Computed values

At the r2SCAN level, RbSi [P-43n] shows an energy above hull of 0.0 meV/atom, a cohesive energy of 2.84 eV/atom and a density of 2.69 g/cm³.